r2SCAN+rVV10 run on unsupported (111) nanosheet comprising 5 cationic layers of m-Hf0.5Zr0.5O2 (P21/c), Hf and Zr in alternate planes, with 1 × (3 O replaced by 2 N) on each face per 49 Å² cell (remark: not checked against measurements) finished: cation layer 1 effective coordination number (layers numbered from the higher-vacuum-level side) = 5.1, cation layer 2 effective coordination number (layers numbered from the higher-vacuum-level side) = 6.5, cation layer 3 effective coordination number (layers numbered from the higher-vacuum-level side) = 6.7, cation layer 4 effective coordination number (layers numbered from the higher-vacuum-level side) = 6.6, cation layer 5 effective coordination number (layers numbered from the higher-vacuum-level side) = 5.3